* orthorhombic ScInAl2N4 (Aem2, orthorhombic): TPSS m_h* (harmonic average over directions) 1.218 m_0
* orthorhombic V3GeTe5Se (Fmm2, orthorhombic), +4.5% shear strain between [010] and [001]: PBE m_h* (harmonic average over directions) 2.268 m_0, strain energy 9.884 meV/atom, shear component of the stress tensor 3.350 GPa
* orthorhombic Ca2BiNbO6 (Pmm2, orthorhombic): PBEsol (remark: doubtful) m_h* (harmonic average over directions) 1.181 m_0
* cubic LuGe2TaO6 (Fm-3m, cubic): r2SCAN (remark: doubtful) m_h* (harmonic average over directions) 1.624 m_0